1. Fe2CoRh (space group P4/mmm): r²SCAN + spin-orbit coupling magnetocrystalline anisotropy energy per unit volume 0.024 MJ/m³, MAE 0.0025 meV per magnetic atom
2. V5Cr4Zn (space group P4/mmm): r²SCAN + spin-orbit coupling magnetocrystalline anisotropy energy per unit volume -0.0030 MJ/m³, MAE -0.0003 meV per magnetic atom
3. Mo2Cr (space group Cmcm): r²SCAN + spin-orbit coupling magnetocrystalline anisotropy energy per unit volume 0.0086 MJ/m³, MAE 0.0012 meV per magnetic atom
4. Sc2CoAs (space group Amm2): r²SCAN + spin-orbit coupling magnetocrystalline anisotropy energy per unit volume 0.0052 MJ/m³, MAE 0.0023 meV per magnetic atom
5. VFeRhPd (space group P4mm): r²SCAN + spin-orbit coupling magnetocrystalline anisotropy energy per unit volume 0.13 MJ/m³, MAE 0.023 meV per magnetic atom
6. double perovskite Sr2CuIrO6: r²SCAN + spin-orbit coupling magnetocrystalline anisotropy energy per unit volume 2.10 MJ/m³, MAE 0.81 meV per magnetic atom
7. Co2NiPt3 (space group Cmmm): r²SCAN + spin-orbit coupling magnetocrystalline anisotropy energy per unit volume 1.94 MJ/m³, MAE 0.32 meV per magnetic atom, anisotropy field 5.3 T, magnetic hardness parameter κ 1.71, upper limit of the energy product 165 kJ/m³
8. ZrCo2Ga5 (space group I4/mmm): r²SCAN + spin-orbit coupling magnetocrystalline anisotropy energy per unit volume -0.19 MJ/m³
9. Nb4FeBi2 (space group I4/mcm): r²SCAN + spin-orbit coupling magnetocrystalline anisotropy energy per unit volume 0.27 MJ/m³, MAE 0.24 meV per magnetic atom
10. CoS (space group P6_3/m): r²SCAN + spin-orbit coupling magnetocrystalline anisotropy energy per unit volume 0.43 MJ/m³, MAE 0.10 meV per magnetic atom
11. CaEuH2Cl2 (space group P4mm): r²SCAN + spin-orbit coupling magnetocrystalline anisotropy energy per unit volume 0.88 MJ/m³, MAE 0.58 meV per magnetic atom, anisotropy field 2.9 T, magnetic hardness parameter κ 1.36, upper limit of the energy product 119 kJ/m³
12. ZnFeRhO4 (space group Imma): r²SCAN + spin-orbit coupling magnetocrystalline anisotropy energy per unit volume 0.15 MJ/m³, MAE 0.071 meV per magnetic atom
13. Fe3Pd13 (space group Amm2): r²SCAN + spin-orbit coupling magnetocrystalline anisotropy energy per unit volume 0.17 MJ/m³, MAE 0.082 meV per magnetic atom, anisotropy field 0.59 T, magnetic hardness parameter κ 0.64, upper limit of the energy product 102 kJ/m³
14. K2Fe(AsO4)2 (space group P-3): r²SCAN + spin-orbit coupling magnetocrystalline anisotropy energy per unit volume 0.71 MJ/m³, MAE 0.89 meV per magnetic atom
15. TaFeRhGa (space group F-43m): r²SCAN + spin-orbit coupling magnetocrystalline anisotropy energy per unit volume -0.49 MJ/m³, MAE -0.17 meV per magnetic atom
16. ZrMnNiSi2 (space group I-4m2): r²SCAN + spin-orbit coupling magnetocrystalline anisotropy energy per unit volume 0.17 MJ/m³, MAE 0.074 meV per magnetic atom
17. Ir2MnGa (space group P4/mmm): r²SCAN + spin-orbit coupling magnetocrystalline anisotropy energy per unit volume 5.91 MJ/m³, MAE 2.0 meV per magnetic atom
18. CaMg6VO8 (space group P4/mmm): r²SCAN + spin-orbit coupling magnetocrystalline anisotropy energy per unit volume 0.0031 MJ/m³, MAE 0.0031 meV per magnetic atom
19. Rb2PbMnCl6 (space group Fm-3m): r²SCAN + spin-orbit coupling magnetocrystalline anisotropy energy per unit volume -0.012 MJ/m³, MAE -0.022 meV per magnetic atom
20. Sc3Ti (space group P6_3/mmc): r²SCAN + spin-orbit coupling magnetocrystalline anisotropy energy per unit volume -0.034 MJ/m³, MAE -0.020 meV per magnetic atom
21. K3Na8Fe(NO3)2(SO4)6·6H2O (space group R-3): r²SCAN + spin-orbit coupling magnetocrystalline anisotropy energy per unit volume 0.00 MJ/m³, MAE 0.0002 meV per magnetic atom
22. C8H22MnSi2 (space group P-1): r²SCAN + spin-orbit coupling magnetocrystalline anisotropy energy per unit volume 0.014 MJ/m³, MAE 0.025 meV per magnetic atom
23. BaNi2Rh (space group R3m): r²SCAN + spin-orbit coupling magnetocrystalline anisotropy energy per unit volume -0.83 MJ/m³, MAE -0.15 meV per magnetic atom
24. V4MnRu (space group P4/mmm): r²SCAN + spin-orbit coupling magnetocrystalline anisotropy energy per unit volume -0.089 MJ/m³, MAE -0.014 meV per magnetic atom
25. Y2MgFe2 (space group Cmmm): r²SCAN + spin-orbit coupling magnetocrystalline anisotropy energy per unit volume 0.10 MJ/m³, MAE 0.035 meV per magnetic atom, anisotropy field 0.60 T, magnetic hardness parameter κ 0.84, upper limit of the energy product 36 kJ/m³
26. SnVSbO6 (space group P-31c): r²SCAN + spin-orbit coupling magnetocrystalline anisotropy energy per unit volume -0.12 MJ/m³, MAE -0.075 meV per magnetic atom
27. Ti3CrCo2 (space group Cmmm): r²SCAN + spin-orbit coupling magnetocrystalline anisotropy energy per unit volume 0.057 MJ/m³, MAE 0.0097 meV per magnetic atom, anisotropy field 0.46 T
28. Mn5Si3 (space group I4/mcm): r²SCAN + spin-orbit coupling magnetocrystalline anisotropy energy per unit volume 0.13 MJ/m³, MAE 0.017 meV per magnetic atom, anisotropy field 0.21 T, magnetic hardness parameter κ 0.25, upper limit of the energy product 231 kJ/m³
29. MoNi4Pt3 (space group Immm): r²SCAN + spin-orbit coupling magnetocrystalline anisotropy energy per unit volume 0.90 MJ/m³, MAE 0.15 meV per magnetic atom, anisotropy field 6.4 T, magnetic hardness parameter κ 2.99, upper limit of the energy product 25 kJ/m³
30. Nb2MnRh3 (space group Cmmm): r²SCAN + spin-orbit coupling magnetocrystalline anisotropy energy per unit volume 0.11 MJ/m³, MAE 0.063 meV per magnetic atom, anisotropy field 1.0 T, magnetic hardness parameter κ 1.39, upper limit of the energy product 14 kJ/m³
31. Mg3ZrFe8 (space group R3m): r²SCAN + spin-orbit coupling magnetocrystalline anisotropy energy per unit volume -0.30 MJ/m³, MAE -0.041 meV per magnetic atom
32. V3Co5 (space group Cmmm): r²SCAN + spin-orbit coupling magnetocrystalline anisotropy energy per unit volume 0.018 MJ/m³, MAE 0.0034 meV per magnetic atom